crystal & space group & functional & average volume per atom [Å3/atom] \\
\hline
GaNi$_2$Si$_3$ & R3m, rhombohedral & DFT-r2SCAN & 13.3 \\
ThCrI$_4$Br$_2$ & Immm, orthorhombic & r²SCAN+U & 53.9 \\
Cu$_2$BaGe$_2$ & C2/m, monoclinic & DFT-r2SCAN & 21.7 \\
YPbF$_5$ & P2$_1$/m, monoclinic & r²SCAN+rVV10 & 13.4 \\